initially bare Si(100), with buckled dimers (p(2×2)), after adsorbing 10.2 Cl per nm², removal of one surface atom as SiCl2(g), 1.18 nm² cell by RPBE//r²SCAN+rVV10 (remark: not checked against measurements; a rebuilt layer, which a real surface needn't reach; an upper bound) => removal energy of the most easily removed site found, with surface species providing any ligands 0.87 eV